DFT results

Within DFT-LDA, MoWO6 in P4/n is found to have a calculated lowest direct bandgap of 0.830 eV.
Within DFT (PBE), Ti3HfO8 in Immm is found to have a calculated energy band gap of 1.9 eV.
Within GFN1-xTB (tight binding), Cu7Ni in Cmmm (under 4 GPa pressure) is found to have a V/N of 13 Å^3/atom.
Sn2GeSi in Pmm2 (-2% biaxial strain in the (001) plane) was studied in DFT-LDA (remark: doubtful), where its density of states within about 0.2 eV of the Fermi energy equals 0.078 states/eV per atom.
TiZrHf2O8 in Cm was studied in DFT (PBEsol), where its calculated energy band gap equals 2.9 eV.
SiGe in P2/c (under biaxial strain of +4.5% in the (001) plane) was studied in optB88-vdW, where its density of states within about 0.2 eV of the Fermi energy equals 0.404 states/eV per atom.
SrCaO4 in I422 (uniaxial strain ∥ [001]: -1.5%) was studied in r2SCAN meta-GGA, where its strain-induced change in total energy equals 1.997 meV atom⁻¹ and its uniaxial stress (tension positive) equals -3.394 GPa.
NiFeB2 in I41md was studied in DFT (PBEsol), where its magnetic moment per atom equals 0.2 Bohr magnetons per atom.